Computed values

DFT-LDA predicts that Mg2SiGeP2As2 (C2) (remark: doubtful: it includes the strain energy of another functional's geometry) has a mixing energy relative to MgSiPAs and MgGePAs in the I212121 structure of -0.562 meV atom⁻¹.